## Sc4AsTeSe3 (P-1), P-1 order with 39% unlike pairs
GGA-PBEsol results
density of states within about 0.4 eV of the Fermi energy: 0.314 states/eV per atom
energy per atom referenced to the Cm atomic arrangement: -9.672 meV per atom

## Rb₂PdHg₂Cl₈ (C2/m, No. 12)
GGA-PBEsol results
remark: doubtful
harmonic average of the effective mass of holes over crystal directions: 2.750 mₑ